DFT results

Ba₂Cd₂Se₃SO₁₆ in #1
functional: DFT (PBEsol)
remark: doubtful
directionally averaged hole effective mass (harmonic mean): 3.420 m0

Hf₂ZrS₂Se₄ in #12, ultrathin sheet, number of layers: 1
functional: rVV10
directionally averaged hole effective mass (harmonic mean): 0.198 m0

ordered CuIn₂.₅Ga₀.₅P₂S₂ in #121
functional: r2SCAN meta-GGA
directionally averaged hole effective mass (harmonic mean): 0.272 m0
mixing energy relative to CuIn₃P₂S₂ and CuGa₃P₂S₂ in the P4̄m2 structure: 1.478 meV/atom

YSiTe₃ in #162, ultrathin sheet, 3-layer
functional: LDA+SOC
directionally averaged hole effective mass (harmonic mean): 0.211 m0

MgBiS₂Br in #12
functional: vdW-DF-C09
directionally averaged hole effective mass (harmonic mean): 1.466 m0

BiAsTe3 in P21/m
functional: DFT (PBEsol)
directionally averaged hole effective mass (harmonic mean): 0.480 m0
arithmetic mean of the Voigt and Reuss shear moduli: 13.37 GPa
Hill Young's modulus E_H: 34.68 GPa
Poisson's ratio (Hill): 0.297
longitudinal sound velocity v_l (polycrystalline): 2.581 km/s

CdZn4SSe4 in I-4m2
functional: DFT-LDA
directionally averaged hole effective mass (harmonic mean): 0.196 m0

Li₃AgHg₂Si₂Se₈ in #1
functional: DFT (PBEsol)
directionally averaged hole effective mass (harmonic mean): 0.570 m0
mixing energy relative to Li₂HgSiSe₄ and Ag₂HgSiSe₄ in the Pmn21 structure: -0.572 meV/atom

Ga₂SiSe in #122
functional: r2SCAN meta-GGA
directionally averaged hole effective mass (harmonic mean): 0.205 m0
arithmetic mean of the Voigt and Reuss shear moduli: 38.25 GPa
Hill Young's modulus E_H: 95.84 GPa
elastic stiffness c11: 98.55 GPa
elastic stiffness c12: 49.16 GPa
elastic stiffness c13: 45.64 GPa

ordered FeSi₁.₅Ge₂.₅As₁.₅P₂.₅ in #1
functional: r2SCAN meta-GGA
directionally averaged hole effective mass (harmonic mean): 2.018 m0
median optical excitation energy: 3.720 eV
mixing energy relative to Fe₂Si₈As₃P₅ and Fe₂Ge₈As₃P₅ in the P1 structure: 13.60 meV/atom

Bi₂InSbSTe₅ in #6
functional: r2SCAN+rVV10
directionally averaged hole effective mass (harmonic mean): 0.256 m0

ordered Hf₀.₅Zr₁.₅Pt₂GaBi in #5
functional: DFT (PBEsol)
directionally averaged hole effective mass (harmonic mean): 0.465 m0
mixing energy relative to Zr₂Pt₂GaBi and Hf₂Pt₂GaBi in the I4̄2d structure: -0.441 meV/atom